We ran r²SCAN shifted to the HSE06 gap on K4OsO6 (R-3c, no. 167) and found that its photon energy hν at the 1 per micron onset of direct absorption is 2.85 eV, its theoretical onset energy in excess of the band gap Eg is 0.07 eV, its photon energy hν at the 10 per micron onset of direct absorption is 3.37 eV, its direct absorption coefficient at 589 nm is 0.00 per μm and its ideal solar conversion efficiency of a 0.5 micron thick PV cell without phonon-assisted absorption is 6.0 %. We ran r²SCAN+rVV10 shifted to the HSE06 gap on C18H14BrN (P1, no. 1) and found that its photon energy hν at the 1 per micron onset of direct absorption is 3.95 eV, its theoretical onset energy in excess of the band gap Eg is 0.03 eV, its photon energy hν at the 10 per micron onset of direct absorption is 3.95 eV, its direct absorption coefficient at 589 nm is 0.00 per μm and its ideal solar conversion efficiency of a 0.5 micron thick PV cell without phonon-assisted absorption is 0.0 %. When RaBPO5 (P3221) is calculated with r²SCAN shifted to the HSE06 gap, the photon energy hν at the 1 per micron onset of direct absorption is 8.48 eV, the theoretical onset energy in excess of the band gap Eg is 1.36 eV, the photon energy hν at the 10 per micron onset of direct absorption is 8.89 eV, the direct absorption coefficient at 589 nm is 0.00 per μm and the ideal solar conversion efficiency of a 0.5 micron thick PV cell without phonon-assisted absorption is 0.0 %. When K2Zn2Mo3O12 (P2_1/c, no. 14) is calculated with r²SCAN shifted to the HSE06 gap, the photon energy hν at the 1 per micron onset of direct absorption is 5.08 eV, the theoretical onset energy in excess of the band gap Eg is 0.01 eV, the photon energy hν at the 10 per micron onset of direct absorption is 5.35 eV, the direct absorption coefficient at 589 nm is 0.00 per μm and the ideal solar conversion efficiency of a 0.5 micron thick PV cell without phonon-assisted absorption is 0.0 %. When LiMgPS4 (I-4, no. 82) is calculated with r²SCAN shifted to the HSE06 gap, the photon energy hν at the 1 per micron onset of direct absorption is 4.34 eV, the theoretical onset energy in excess of the band gap Eg is 0.48 eV, the photon energy hν at the 10 per micron onset of direct absorption is 5.29 eV, the direct absorption coefficient at 589 nm is 0.00 per μm and the ideal solar conversion efficiency of a 0.5 micron thick PV cell without phonon-assisted absorption is 0.0 %. When Cs3Na3PbBr8 (R-3m) is calculated with r²SCAN shifted to the HSE06 gap+SOC, the photon energy hν at the 1 per micron onset of direct absorption is 4.16 eV, the theoretical onset energy in excess of the band gap Eg is 0.26 eV, the photon energy hν at the 10 per micron onset of direct absorption is 4.16 eV, the direct absorption coefficient at 589 nm is 0.00 per μm and the ideal solar conversion efficiency of a 0.5 micron thick PV cell without phonon-assisted absorption is 0.0 %. When PbAlBrCl4 (C2/m) is calculated with r²SCAN+rVV10 shifted to the HSE06 gap, the photon energy hν at the 1 per micron onset of direct absorption is 4.83 eV, the theoretical onset energy in excess of the band gap Eg is 0.04 eV, the photon energy hν at the 10 per micron onset of direct absorption is 5.27 eV, the direct absorption coefficient at 589 nm is 0.00 per μm and the ideal solar conversion efficiency of a 0.5 micron thick PV cell without phonon-assisted absorption is 0.0 %. We ran r²SCAN shifted to the HSE06 gap on Li2PbBeO4 (I-4, no. 82) and found that its photon energy hν at the 1 per micron onset of direct absorption is 3.11 eV, its theoretical onset energy in excess of the band gap Eg is 0.01 eV, its photon energy hν at the 10 per micron onset of direct absorption is 3.44 eV, its direct absorption coefficient at 589 nm is 0.00 per μm and its ideal solar conversion efficiency of a 0.5 micron thick PV cell without phonon-assisted absorption is 3.3 %.